* Au2GeHgTe4 (I-42m, tetragonal): DFT (r2SCAN) lowest zone-centre optic mode frequency (negative when imaginary) 10.05 cm⁻¹
* BaMg2PtSi (I4mm): hybrid DFT (HSE06) lowest zone-centre optic mode frequency (negative when imaginary) 83.66 cm⁻¹
* Ge3SiTiW (C2, monoclinic): PET-OMAD-S (machine-learned potential) lowest zone-centre optic mode frequency (negative when imaginary) 113.1 cm⁻¹
* Heusler AlNbRu2, [001] axis strained uniaxially by +1.6%: SevenNet-0 (machine-learned potential) lowest zone-centre optic mode frequency (negative when imaginary) 24.95 cm⁻¹
* AsRbSn (R3m, rhombohedral): PET-MAD-S 1.6 (machine-learned potential) lowest zone-centre optic mode frequency (negative when imaginary) 70.51 cm⁻¹, orientation-averaged phonon thermal conductivity at 300 K 3.635 W/m·K, basal-plane (⊥ c) lattice thermal conductivity at T = 300 K 4.222 W/m·K, κph ∥ c at 300 K 2.461 W/m·K, directionally averaged lattice thermal conductivity at 300 K without isotope scattering 3.711 W/m·K
* LuInNb2O8 (Cm): hybrid DFT (HSE06) lowest zone-centre optic mode frequency (negative when imaginary) 62.12 cm⁻¹
* Hf2RhRu (P4/mmm, tetragonal): PET-OMat-S (machine-learned potential) lowest zone-centre optic mode frequency (negative when imaginary) 81.15 cm⁻¹
* Ge4PbS2SnTe4 (Cm, monoclinic), ε_biax = +3% in the (001) plane, all other strains zero: hybrid DFT (HSE06) lowest zone-centre optic mode frequency (negative when imaginary) 34.07 cm⁻¹
* GeIn2O (R-3m, rhombohedral): DFT (r2SCAN) lowest zone-centre optic mode frequency (negative when imaginary) -25.78 cm⁻¹
* Cd2Zn (C2/m): hybrid DFT (HSE06) lowest zone-centre optic mode frequency (negative when imaginary) 41.32 cm⁻¹
* CaLaO6Zr2 (R32, rhombohedral): DFT (PBEsol) lowest zone-centre optic mode frequency (negative when imaginary) -101.1 cm⁻¹
* PbS2Sn (P63mc, hexagonal), in the CdSnS2 lattice: r²SCAN+rVV10 lowest zone-centre optic mode frequency (negative when imaginary) -49.92 cm⁻¹
* F5GaIn2 (I4mm, tetragonal), [110] axis strained uniaxially by +2%: DFT (LDA) lowest zone-centre optic mode frequency (negative when imaginary) 31.32 cm⁻¹
* In2GaAl2Sb5 (R3m), at 1 GPa: DFT (r2SCAN) lowest zone-centre optic mode frequency (negative when imaginary) 28.66 cm⁻¹
* RbKZnSn (P21/m): CHGNet 0.3.0+D3(BJ) (machine-learned potential) (remark: doubtful: it relaxed to a cell whose proportions differ from the given one's by over 8%) lowest zone-centre optic mode frequency (negative when imaginary) -54.44 cm⁻¹
* GeSi2 (P3m1, trigonal): GFN1-xTB (tight binding) lowest zone-centre optic mode frequency (negative when imaginary) 44.53 cm⁻¹